With DFT-r2SCAN, we obtain for the (11-20) surface of AuSn2Sb (R-3m) (4.2 Å film) a density of states within about 0.2 eV of the Fermi level of 0.467 states/eV per atom. With DFT-PBEsol, we obtain for the (110) facet of La5PtZn4 (P4/mmm) (film 10.4 angstroms in thickness) a density of states within about 0.2 eV of the Fermi level of 0.858 states/eV per atom. With DFT-PBEsol, we obtain for the (0001) facet of Mn3Ni (P63/mmc) (film 7.8 angstroms in thickness) a density of states within about 0.2 eV of the Fermi level of 0.932 states/eV per atom. Calculations on Ti4ZnGeC2 (P-6m2) with DFT-HSE06 yield a density of states within about 0.2 eV of the Fermi level of 0.322 states/eV per atom.